Computed values

## InBAs2(11-20) (space group P3m1), 3.8-Å-thick slab
MACE-MPA-0 (machine-learned potential) results
surface energy per unit area: 0.07 J/m^2